First-principles data

Formula & Symmetry & System & Method & Remark & E_seg at the site nearest the fault plane, negative for binding [eV] \\
\hline
Ir & Fm3̄m & Pd on Ir's site at the top of the slip by 1/6[11-2] on (111) & PBEsol on r²SCAN geometries & not checked against measurements & -0.204 \\